First-principles data

[SevenNet-0 (machine-learned potential)] SnSi3 [P-4m2], +1% biaxial strain in the (110) plane: cell volume per atom = 23.5 Å3/atom
[PET-MAD-S 1.6 (machine-learned potential)] tetragonal Al₅P₃As₂ [I-4m2, tetragonal]: cell volume per atom = 21.5 Å3/atom